Simulation summary

ordered Ta0.5Nb0.5P (Imm2, No. 44), Zr_{Ta}, substitution level 1/9 | PBEsol | ΔE_sub: -0.42 eV